When Ca₄AsI₅ (C2/m) is calculated with r2SCAN, the shear modulus is 13 GPa and the Young's modulus is 32 GPa.

When CdZnTe₂ (I4̄2d) is calculated with r2SCAN, the volume is 31.7 Å³ per atom.

We ran r2SCAN on CaPb₂Sb₂ (R3̄m) and found that its bulk modulus is 30 GPa.

When RbSm₂Ag₃Se₅ (Cmcm) is calculated with HSE06 (remark: 4f levels left out), the calculated least direct gap is 1.99 eV.